First-principles data

Compound	System	Theory	Bond length averaged over the stretching bonds [angstrom]	Longitudinal interatomic force constant (Cartesian IFC) of the bond [eV/Å²]	H-bond contact distance between H and O [angstrom]
α-cristobalite SiO2(101) with a single-silanol density of 4.9 nm⁻²	band of the O-H stretch of hydrogen-bonded OH bonded to Si (2 modes per cell) at the reacting site before the step O-Hf(C5H5)(OH)2* + H2O → O-Hf(OH)3* + CpH (earlier: HfCp(NMe2)3 binds at O-H and loses NMe2 as HNMe2, then H2O replaces the grafted group's NMe2 with OH, releasing HNMe2 (twice)), computational cell 1.6 nm² in area	r2SCAN+rVV10	0.981	40.0	1.78